First-principles data

optB88-vdW//rev-vdW-DF2 predicts that CHCHCHCHCHCH* → 2 CHCHCH* on Ir(100) (remark: not checked against measurements) has a reaction energy for separately adsorbed reactants and products of -0.34 eV.